When the cyclo[C(CH₂)CHCHCHCH] ring adsorbed on Si-terminated PtSi(011) (b < a < c setting) is calculated with detailed balance with unit sticking on optB88-vdW//rev-vdW-DF2 (remark: the same calculation in rev-vdW-DF2 missed its lab check on binding energies), the log10 of the desorption rate constant in s⁻¹ (200 °C) is -10.3, the log10 of the desorption rate constant in s⁻¹ (300 °C) is -5.3 and the log10 of the desorption rate constant in s⁻¹ (400 °C) is -1.8.